{"formula": "wurtzite beryllia", "case": "Br(O)", "xc": "HSE06", "dNN(Br–Be) at q = +1 [Å]": 2.05, "Br dopant offset from the lattice site at q = +1 [Å]": 0.04, "dNN(Br–Be) at q = -1 [Å]": 2.03, "Br dopant offset from the lattice site at q = -1 [Å]": 0.06}